How well do first-principles methods describe RbV3Sb5 (P6/mmm)?

### Band gap
| source | value | notes |
|---|---|---|
| experiment | 0 eV | a metal, no gap |
| DFT-PBEsol | 0.00 eV | calculated |
| r²SCAN+rVV10 | 0.00 eV | calculated |